DFT results

| compound | space group | method | remark | ΔE_f [eV per atom] |
|---|---|---|---|---|
| triclinic As1 Nb1 O4 | P-1 | DFT-LDA | doubtful: it includes the strain energy of another functional's geometry | -2.27 |